Q: What does r2SCAN meta-GGA give for Pd3S in Cmcm?
A: The bulk modulus is 126 GPa.

Q: What does HSE06 hybrid DFT give for CdIn3GeN5 in P21?
A: The calculated band gap is 1.19 eV.

Task: estimate the r2SCAN meta-GGA result for As1 Be1 P1 Si1(22-3) in Cc, No. 9.
Answer: surface energy 1.16 J/m²

Q: What does r2SCAN meta-GGA give for Be1 Ca1 Cd1 F4 O4 S1(211) in Pmma, No. 51?
A: The ionization potential is 7.65 eV.